At the LDA level, GeO4Rh [Cmmm, #65] (uniaxial [010] strain of +2%) (remark: without LO-TO splitting) shows a highest phonon wavenumber at q = 0 (without LO–TO splitting) of 779 cm-1.

At the DD-RSH-CAM level, Mg4S2SeTe [P4mm, #99] shows a theoretical bandgap energy of 2.20 eV.

According to BLYP, Co2NbSi2 [I4/mmm, #139] (+2.4% (100) biaxial strain, out-of-plane dimension fixed) has an electronic density of states near the Fermi level (within about 0.2 eV) of 0.536 states/eV per atom.

According to r2SCAN, F6MoSr [I4/m, #87] (uniaxial [110] strain of +1%) (remark: doubtful: the run may have ended in a false, metastable or unconverged electronic or spin state) has a lowest optical phonon frequency at Γ (imaginary shown as negative) of -1739 cm-1.

According to HSE06, AlAs2In2P [Cm, #8] has a theoretical smallest direct gap of 1.478 eV.

At the GAM level, AlCuPt2 [Pmmm, #47] shows a formation energy of -0.62 eV/atom.

At the r2SCAN level, Ag2AsBiO6 [C2, #5] (uniaxial [100] strain of +1.2%) shows a lowest optical phonon frequency at Γ (imaginary shown as negative) of 63.88 cm-1.

At the r2SCAN level, BeTe4Zn3 [P-4m2, #115] (+1.2% (100) biaxial strain) shows a static relative permittivity of 10.2.

At the rVV10 level, Pt3Se5Te [P3m1, #156] shows a lowest optical phonon frequency at Γ (imaginary shown as negative) of 28.09 cm-1.

At the HSE06+D3(BJ) level, platinum disulfide [P6_3mc, #186] (+1.6% (0001) biaxial strain, out-of-plane dimension fixed) shows a theoretical smallest direct gap of 1.864 eV.

According to DD-r2SCANH, CsF7LuY [Amm2, #38] has a theoretical bandgap energy of 12.05 eV.

According to HSE06, Ba2SSe [R3m, #160] has an atomic volume of 34.5 A^3/atom.

According to r2SCAN, lead(II) fluoride [Fm-3m, #225] has a bulk elastic modulus of 78 GPa. When PbF2 (Fm-3m) is measured, the bulk modulus is 61.07 GPa (fluorite, 300 K, adiabatic, from single-crystal elastic constants, ultrasonic pulse).

According to r2SCAN+rVV10, Br8PbSnSr2 [C2/m, #12] has a formation energy of -1.84 eV/atom.

According to PET-OMat-S (machine-learned potential), Al5CoRu4 [P4/mmm, #123] has a lowest optical phonon frequency at Γ (imaginary shown as negative) of 82.78 cm-1.

According to PBEsol, MoSi4Ti [P4/mmm, #123] has an atomic volume of 13.5 A^3/atom.

At the LDA level, MoRu2Zn [Fm-3m] (at 10 GPa) shows a lowest optical phonon frequency at Γ (imaginary shown as negative) of 164.2 cm-1.

At the r2SCAN+D3(BJ) level, S4VW [Amm2, #38] (at the lattice parameters of NbWS4) shows a total magnetic moment per atom of 0.16 μ_B/atom.

At the r2SCAN+rVV10 level, S3Se2Sn3Te [P3m1, #156] (at the lattice parameters of Zr3S3Se2Te) shows a mean nearest-neighbor separation of 2.662 Å and a mean Sn-site bond distance (CN = 6) of 2.678 Å.

At the AM05 level, Al3GaP2Sb2 [R3m, #160] (sheared by +2.4% between the [11-20] and [1-100] axes) (remark: doubtful: the gap is so narrow that the bands may be crossed or inverted) shows a theoretical smallest direct gap of 0.027 eV.

At the PET-MAD-S 1.6 (machine-learned potential) level, Bi2PS [R-3m] (remark: doubtful: it relaxed to a cell whose proportions differ from the given one's by over 8%) shows a Voigt–Reuss–Hill shear modulus of 18.00 GPa, a Young's modulus (Voigt–Reuss–Hill average) of 49.38 GPa, a stiffness matrix element C11 of 89.33 GPa, a stiffness matrix element C12 of 47.18 GPa, a stiffness matrix element C13 of 57.51 GPa and a stiffness matrix element C33 of 73.58 GPa.

At the HSE06 level, GeLaNi [I4_1md, #109] (at the lattice parameters of LaIrGe) shows a theoretical bandgap energy of 0.00 eV.

According to r2SCAN, Co3Zn [P-6m2, #187] has a cell parameter a of 2.525 Å, a unit-cell parameter c of 8.216 Å, a mass density of 8.866 g/cm³ and a mean nearest-neighbor separation of 2.464 Å.

At the HSE06 level, HfZrPd2 [Pmmm] (on the lattice of HfZrAu2) shows a theoretical bandgap energy of 0.00 eV.